Simulation summary

Calculations on the (100) surface of Pb2SeTe (Pmn21) (9.1 Å film) with TM yield an electron affinity of 3.7 eV. With r²SCAN, we obtain for a (010) slab of CaCuBi (Pnma) (11.5 Å thick film) an electron affinity of 3.5 eV. With MS0, we obtain for a (010) slab of Ag2HgGeSe3Te (Cm) (12.6 Å thick film) an electron affinity of 5.0 eV. Calculations on a free-standing 2D crystal of ordered ScSbSe1.5Te1.5 (Cm) (2L) with LDA (remark: doubtful) yield an electron affinity of 4.2 eV. With HSE12+SOC, we obtain for the (010) surface of Pb3SnSSe3 (Cm) (4.2 Å film) an electron affinity of 3.3 eV. Calculations on a (0001) slab of magnesium boron nitride (Mg3BN3) (P63/m) (4.5 Å thick film) with PBEsol+D3(BJ) yield an electron affinity of 2.8 eV. With HSEsol, we obtain for the (100) surface of MgCd2Hg2S5 (Imm2) (8.2 Å film) an electron affinity of 4.4 eV. Calculations on the (010) surface of SrCa5Se6 (C2/m) (12.6 Å film) with HSE yield an electron affinity of 2.2 eV. Calculations on a (100) slab of Ba2Fe2OSe2F2 (I4/mmm) (4.1 Å thick film) with r²SCAN yield an electron affinity of 3.9 eV. With LDA, we obtain for the (11-20) surface of In3Ga2As4Sb (R3m) (8.5 Å film) an electron affinity of 4.2 eV. With rMS-RPBEl, we obtain for a (101) slab of Rb2Hg2SnI4 (I4/mmm) (12.5 Å thick film) an electron affinity of 3.8 eV. Calculations on the (110) surface of VSnO4 (I41md) (9.2 Å film) with HSE (remark: doubtful) yield an electron affinity of 5.8 eV.